Calculations on wurtzite Zn0.67Mg0.33O with Ga on 8.33% of the cation sites and compensating vacancies on 4.17% of the cation sites (stress-free, one quasi-random Zn26Mg16Ga4O48 cell, lowest unconstrained path found for polarization reversal in 48 formula units) with r2SCAN+rVV10 yield a volume per cation site (at the transition state) of 23.28 Å³, a c/a ratio (at the transition state) of 1.570 and a computed band gap (at the transition state) of 1.66 eV.

Calculations on scandium-doped ZrO₂ in the polar Pca2_1 phase, Sc on 12.5% of cation sites with compensating V_O on 3.12% of O sites ((001) film at +2% biaxial strain, one quasi-random Zr28Sc4O62 cell) with r2SCAN+rVV10 (remark: the polar phase is strongly distorted) yield a volume per cation site of 34.77 Å³, a mean polar displacement of the anions from their fluorite sites of 0.206 Å and a mean in-plane stress (positive if tensile) of 7.4 GPa.

Calculations on polar orthorhombic (Pca21) ZrO2 with Y on 3.12% of the cation sites and H on 1.56% of the anion sites (stress-free, one quasi-random Zr31YO63H cell) with r2SCAN+rVV10 yield a volume per cation site of 34.03 Å³ and a mean polar displacement of the anions from their fluorite sites of 0.284 Å.

With r2SCAN+rVV10, we obtain for wz-GaN:Ca,Sn with 4.17% Ca and 4.17% Sn as percentages of all cation sites (stress-free, one quasi-random Ga44Ca2Sn2N48 cell) a volume per cation site of 23.33 Å³, a c/a ratio of 1.624 and a mean internal parameter u of 0.3776.

Calculations on nitrogen-doped polar orthorhombic ZrO₂ (space group Pca2_1), N on 3.12% of anion sites, compensating V_O on 1.56% of O sites ((111) film at -2% biaxial strain, Zr32O61N2 cell, uniform polarization reversal with oxygen crossing the cation planes, through Pbcm) with r2SCAN+rVV10 yield a volume per cation site (at the transition state) of 32.75 Å³ and a computed band gap (at the transition state) of 3.06 eV.

With r2SCAN+rVV10, we obtain for calcium-doped Hf₀.₇₅Zr₀.₂₅O₂ in the polar Pca2_1 phase, Ca on 3.12% of cation sites with compensating V_O on 1.56% of O sites (stress-free, one quasi-random Hf23Zr8CaO63 cell, uniform polarization reversal with the polar and spacer layers swapping roles) (remark: another path to the same state is lower) a volume per cation site (at the transition state) of 35.68 Å³ and a computed band gap (at the transition state) of 4.06 eV.

With r2SCAN+rVV10, we obtain for tetragonal (P42/nmc) Hf0.5Zr0.5O2 with Sn on 6.25% of the cation sites (clamped to the polar phase's (111) plane at -2% biaxial strain, in its own lowest orientation, one quasi-random Hf15Zr15Sn2O64 cell) (remark: the tetragonal cell is distorted, and is tetragonal only on average) a volume per cation site of 34.18 Å³ and a mean in-plane stress (positive if tensile) of 1.2 GPa.

With r2SCAN+rVV10, we obtain for (Mg, Hf) co-doped layered hexagonal AlN with 16.7% Mg and 16.7% Hf on the cation sites, layers held flat (clamped to the wurtzite phase's (0001) plane at +1% biaxial strain, one quasi-random Al32Mg8Hf8N48 cell) a volume per cation site of 20.63 Å³, a c/a ratio of 1.365 and a mean in-plane stress (positive if tensile) of -20.1 GPa.

Calculations on wurtzite BeO containing 50 at.% zinc relative to total cations (stress-free, one quasi-random Be24Zn24O48 cell, lowest unconstrained path found for polarization reversal in 48 formula units) with r2SCAN+rVV10 yield a volume per cation site (at the transition state) of 18.46 Å³, a c/a ratio (at the transition state) of 1.634 and a computed band gap (at the transition state) of 2.68 eV.

Calculations on wurtzite-phase AlN in which 12.5% of the cations are replaced by magnesium and 12.5% by hafnium, with the substituents filling entire cation columns along the polar axis (stress-free, Al36Mg6Hf6N48 cell, lowest unconstrained path found for polarization reversal in 48 formula units) with r2SCAN+rVV10 yield a volume per cation site (at the transition state) of 22.46 Å³, a c/a ratio (at the transition state) of 1.550 and a computed band gap (at the transition state) of 3.62 eV.

Calculations on wurtzite Zn₀.₆₇Mg₀.₃₃O doped with Ga (4.17% of cation sites), charge-compensated by cation vacancies (2.08% of cation sites) (stress-free, one quasi-random Zn29Mg16Ga2O48 cell) with r2SCAN+rVV10 yield a volume per cation site of 23.40 Å³, a c/a ratio of 1.588 and a mean internal parameter u of 0.3861.

Calculations on polar orthorhombic (Pca21) Hf0.5Zr0.5O2 with Ta on 12.5% of the cation sites and N on 6.25% of the anion sites (stress-free, one quasi-random Hf14Zr14Ta4O60N4 cell, uniform polarization reversal with oxygen crossing the cation planes, through Pbcm) with r2SCAN+rVV10 yield a volume per cation site (at the transition state) of 32.66 Å³ and a computed band gap (at the transition state) of 3.50 eV.

With r2SCAN+rVV10, we obtain for tetragonal (P42/nmc) Hf0.5Zr0.5O2 with Al on 3.12% of the cation sites and P on 3.12% of the cation sites (stress-free, one quasi-random Hf15Zr15AlPO64 cell) (remark: the tetragonal cell is distorted, and is tetragonal only on average) a volume per cation site of 33.17 Å³.

Calculations on zinc blende AlN co-doped with 25% Be and 25% Zr on the cation sites (stress-free, one quasi-random Al24Be12Zr12N48 cell) with r2SCAN+rVV10 yield a volume per cation site of 21.88 Å³.

With r2SCAN+rVV10, we obtain for scandium-doped HfO₂ in the polar Pca2_1 phase, Sc on 12.5% of cation sites with compensating V_O on 3.12% of O sites ((001) film at +2% biaxial strain, one quasi-random Hf28Sc4O62 cell, uniform polarization reversal with oxygen crossing the cation planes, through Pbcm) (remark: includes an atom's hop to another site) a volume per cation site (at the transition state) of 33.23 Å³ and a computed band gap (at the transition state) of 3.86 eV.

Calculations on Pca2₁ HfO₂ with Y on 6.25% and W on 3.12% of the cation sites (stress-free, one quasi-random Hf29Y2WO64 cell, lowest unconstrained path found for polarization reversal in 32 formula units) with r2SCAN+rVV10 yield a volume per cation site (at the transition state) of 33.61 Å³ and a computed band gap (at the transition state) of 3.41 eV.

With r2SCAN+rVV10, we obtain for h-BN-like Zn₀.₆₇Mg₀.₃₃O with 4.17% La and 2.08% compensating vacancies on the cation sublattice, constrained to be planar (stress-free, one quasi-random Zn29Mg16La2O48 cell) a volume per cation site of 22.88 Å³ and a c/a ratio of 1.264.

Calculations on aluminum-doped Hf₀.₂₅Zr₀.₇₅O₂ in the polar Pca2_1 phase, Al on 6.25% of cation sites with compensating V_O on 1.56% of O sites (stress-free, one quasi-random Zr23Hf7Al2O63 cell, uniform polarization reversal through the tetragonal structure) with r2SCAN+rVV10 yield a volume per cation site (at the transition state) of 33.61 Å³ and a computed band gap (at the transition state) of 4.03 eV.

With r2SCAN+rVV10, we obtain for wz-GaN:Mg,Mo with 37.5% Mg and 12.5% Mo as percentages of all cation sites (stress-free, one quasi-random Ga24Mg18Mo6N48 cell) a volume per cation site of 24.38 Å³, a c/a ratio of 1.577 and a mean internal parameter u of 0.3896.

With r2SCAN+rVV10, we obtain for lutetium-doped ZrO₂ in the polar Pca2_1 phase, Lu on 6.25% of cation sites with compensating V_O on 1.56% of O sites (clamped to the polar phase's (001) plane at +2% biaxial strain, in its own lowest orientation, one quasi-random Zr30Lu2O63 cell) a volume per cation site of 34.87 Å³ and a mean in-plane stress (positive if tensile) of 5.7 GPa.

With r2SCAN+rVV10, we obtain for ZrO₂ in the polar orthorhombic Pca2_1 structure with N substituted on 1.56% and F on 1.56% of the anion sites (stress-free, Zr32O62NF cell, uniform polarization reversal with the polar and spacer layers swapping roles) a volume per cation site (at the transition state) of 34.14 Å³ and a computed band gap (at the transition state) of 4.08 eV.

Calculations on calcium-doped HfO₂ in the polar Pca2_1 phase, Ca on 6.25% of cation sites with compensating V_O on 3.12% of O sites ((001) film at 0% biaxial strain, one quasi-random Hf30Ca2O62 cell, uniform polarization reversal through the tetragonal structure) with r2SCAN+rVV10 (remark: the tetragonal structure is distorted) yield a volume per cation site (at the transition state) of 33.50 Å³ and a computed band gap (at the transition state) of 4.36 eV.

Calculations on layered hexagonal (held flat) AlN with Ca on 8.33% of the cation sites and Ti on 8.33% of the cation sites (clamped to the wurtzite phase's (0001) plane at +3% biaxial strain, one quasi-random Al40Ca4Ti4N48 cell) with r2SCAN+rVV10 yield a volume per cation site of 20.12 Å³, a c/a ratio of 1.322 and a mean in-plane stress (positive if tensile) of -11.9 GPa.

With r2SCAN+rVV10, we obtain for Pca2₁ HfO₂ with Si on 6.25% and Sn on 6.25% of the cation sites (stress-free, one quasi-random Hf28Si2Sn2O64 cell) (remark: the polar phase is strongly distorted) a volume per cation site of 33.35 Å³ and a mean polar displacement of the anions from their fluorite sites of 0.155 Å.